DFT results

Compound & System & Theory & Remark & ΔE$_{ads}$, reactive, from the gas phase (exothermic < 0) [eV] \\
\hline
C$_2$H$_4$ on Si(100)-(2×1) bearing an OH–H pair on every dimer in the same-side (non-alternating) arrangement along the row & coverage 0.85 per nm², reacted: 2 of its C on 1 Si, inserted into a surface bond, and in the surface 1 Si-Si bond opened & RPBE-D3//r²SCAN+rVV10 & not checked against measurements; other products may be lower & -1.07 \\